DFT results

With HSE06 hybrid DFT, we obtain for MnTe (manganese telluride) (F-43m) (at a pressure of 3 GPa) a magnetization M of 2.50 Bohr magnetons per atom. With r2SCAN meta-GGA, we obtain for Mn2AgAl (P4/mmm) (ferromagnetic (110) sheets with alternating magnetization) a magnetization M of 0.00 Bohr magnetons per atom.